In3Al2Ga2P2As5 (Cm, #8); r²SCAN; energy of formation: -0.5 eV per atom
NiPt5Zn4 (P4/mmm, #123); HSE (remark: doubtful); energy of formation: -0.6 eV per atom
gold monosulfide (Fm-3m, #225); vdW-DF3-opt2; energy of formation: 0.0 eV per atom
Ba2IrPtSe6 (Fm-3m, #225); LDA (remark: doubtful: it includes the strain energy of another functional's geometry); energy of formation: -0.7 eV per atom